First-principles data

compound; space group; system; functional; remark; principal ¹¹⁹Sn hyperfine value (smallest in size) [MHz]; principal ¹¹⁹Sn hyperfine value (middle in size) [MHz]; principal ¹¹⁹Sn hyperfine value (largest in size) [MHz]
rutile tin dioxide; #136; nitrogen incorporated on the oxygen sublattice (N(O)), charge +1, spin 1, about Cs symmetry, nucleus: Sn with 6 O at 2.05 to 2.11 Å, 4.96 Å from the atom with the most spin, mean of 2 alike; HSE06; "this charge is never the stable one; the isotropic part lacks core polarization"; 13.4; 15.8; 15.9
InGaZnO4; P2/m; Sn on In's site next to Zn on Ga's site, Ga and Zn ordered in rows, charge +1, spin 1/2, on the In site with 6 O at a mean 2.19 Å, about Cs symmetry, nucleus: Sn with 6 O at 2.07 to 2.11 Å, part of the defect, 5.81 Å from the atom with the most spin; HSE06; the isotropic part lacks core polarization; 3.38; 3.92; 3.92